First-principles data

According to TASK, Dy on the Gd site (Dy(Gd)) in orthorhombic gadolinium aluminate (25% Dy) has a net magnetic moment of the simulation cell (spin only) of 26 μ_B and a largest single-site spin moment (m_max) of 6.752 μ_B.
At the PBEsol level, Zn substituting for Al in ScIn2AlN4 in P2/m (1 in 4) (remark: doubtful: the moment doesn't fit the electron count, so bands are partly filled on this k-mesh) shows a net magnetic moment of the simulation cell (spin only) of 0.671 μ_B and a largest single-site spin moment (m_max) of 0.053 μ_B.
According to BEEF-vdW, W on the Ta site (W(Ta)) in trigonal Ba3CoTa2O9 (barium cobalt tantalate) in #164 (1 in 4) has a net magnetic moment of the simulation cell (spin only) of 5.003 μ_B and a largest single-site spin moment (m_max) of 2.416 μ_B.
According to r2SCAN, a neutral vacancy on the Na sublattice (V(Na)) (site 2 of 2) in rhombohedral Na2LiTlCl6 in #146 (40-atom cell) has a net magnetic moment of the simulation cell (spin only) of 1 μ_B and a largest single-site spin moment (m_max) of 0.064 μ_B.
At the TASK level, a neutral vacancy on the K sublattice (V(K)) in trigonal potassium hexahydridosilicate (54-atom cell) shows a net magnetic moment of the simulation cell (spin only) of 0.992 μ_B and a largest single-site spin moment (m_max) of 0.013 μ_B.
According to optB88-vdW, a neutral Sc vacancy (site 3 of 3) in Y2Sc5InN8 in C2/m (32-atom cell) (remark: doubtful: the moment doesn't fit the electron count, so bands are partly filled on this k-mesh) has a net magnetic moment of the simulation cell (spin only) of 1.7 μ_B and a largest single-site spin moment (m_max) of 0.453 μ_B.
At the r2SCAN+rVV10 level, Bi on the Mg site (Bi(Mg)) in orthorhombic magnesium germanium nitride in #33 (1 in 8) shows a net magnetic moment of the simulation cell (spin only) of 1 μ_B and a largest single-site spin moment (m_max) of 0.188 μ_B.
At the r2SCAN level, a neutral vacancy on the Gd sublattice (V(Gd)) in cubic SrGd2O4 in #227 (28-atom cell) shows a net magnetic moment of the simulation cell (spin only) of 46 μ_B and a largest single-site spin moment (m_max) of 6.912 μ_B.
According to PBEsol, a neutral vacancy on the N sublattice (V(N)) (next to 3 Al and 1 In) in trigonal ordered Sc0.375In0.25Al0.375N in #156 (48-atom cell) has a net magnetic moment of the simulation cell (spin only) of 0.997 μ_B and a largest single-site spin moment (m_max) of 0.043 μ_B.
At the HSE06+D3(BJ) level, Ru substituting for Ga in β-GaS in P63/mmc (1 in 16) (remark: doubtful) shows a net magnetic moment of the simulation cell (spin only) of 0.500 μ_B and a largest single-site spin moment (m_max) of 0.406 μ_B.
According to PBEsol, Cd substituting for Tl (next to 2 At and 4 Br) in Tl4Br3At in Cmmm (1 in 16) (remark: doubtful: the moment doesn't fit the electron count, so bands are partly filled on this k-mesh) has a net magnetic moment of the simulation cell (spin only) of 0.570 μ_B and a largest single-site spin moment (m_max) of 0.207 μ_B.
At the PBEsol level, Br substituting for Te in Li8N2Te in I41md (1 in 4) (remark: doubtful: this method may have relaxed the cell to another structure than the given one) shows a net magnetic moment of the simulation cell (spin only) of 0.444 μ_B and a largest single-site spin moment (m_max) of 0.011 μ_B.
According to HLE16, As on the S site (As(S)) (next to 2 Mo and 1 W) in orthorhombic ordered W0.25Mo0.75SSe in #44 (12.5% As) (remark: doubtful: the moment doesn't fit the electron count, so bands are partly filled on this k-mesh) has a net magnetic moment of the simulation cell (spin only) of 0.873 μ_B and a largest single-site spin moment (m_max) of 0.274 μ_B.
According to WC, a neutral vacancy on the Si sublattice (V(Si)) in a sheet of AlPSiS (48-atom cell) has a net magnetic moment of the simulation cell (spin only) of 2 μ_B and a largest single-site spin moment (m_max) of 0.264 μ_B.
According to PBEsol, a neutral vacancy on the N sublattice (V(N)) (next to 3 Al and 1 Y) in tetragonal YGaAl6N8 in #111 (32-atom cell) (remark: doubtful: the moment doesn't fit the electron count, so bands are partly filled on this k-mesh) has a net magnetic moment of the simulation cell (spin only) of 0.852 μ_B and a largest single-site spin moment (m_max) of 0.059 μ_B.
According to HSE06, Zn on the Ga site (Zn(Ga)) in a sheet of RhGaSe3 (1 in 4) (remark: doubtful) has a net magnetic moment of the simulation cell (spin only) of 0.500 μ_B and a largest single-site spin moment (m_max) of 0.109 μ_B.